First-principles data

1. trigonal Te (P3₁21), +1.5% biaxial strain in the (11-20) plane: PBEsol+D3(BJ) lowest q = 0 optical phonon frequency ν_opt (minus sign if imaginary) 76.52 cm⁻¹
2. MgZn3P2S (P4/mmm): PET-MAD-S 1.6 (machine-learned potential) ΔE_f -0.20 eV per atom